DFT results

With LAK on r2SCAN geometries, we obtain for an O atom (bonded to 1 In and 2 Ga; 3.10 Å from the defect) at an O vacancy (charge 0; the missing O was bonded to 2 Ga and 1 Zn; nearest metals Ga at 1.5 Å, Ga at 1.6 Å, Zn at 1.9 Å, Zn at 3.1 Å and Ga at 3.7 Å) in low-density non-crystalline InGaZnO4 (mass density 5.24 g/cm³) (remark: such values missed their lab check; a learned potential made the glass) a quadrupole coupling C_Q of ¹⁷O of 5.47 MHz.
Calculations on the reaction O-H* + TiCl4 → O-TiCl3* + HCl on model SiOCH: methylated a-SiO2, 2.8 Si-CH3 nm⁻², 1.4 OH nm⁻² (cell footprint 1.45 nm², gas pressure set to 10 Pa) with transition-state theory on HSE06-D3(BJ)//r2SCAN+rVV10 (remark: r2SCAN+rVV10 missed its lab check on sticking probabilities; one patch of a glass that a learned potential made; the slab may have a lower form) yield a log10 of the net rate per site in s⁻¹, ignoring competing reactions (150 °C) of 1.7, a log10 of the net rate per site in s⁻¹, ignoring competing reactions (250 °C) of 1.3, a log10 of the net rate per site in s⁻¹, ignoring competing reactions (350 °C) of 1.1 and a log10 of the net rate per site in s⁻¹, ignoring competing reactions (450 °C) of 1.0.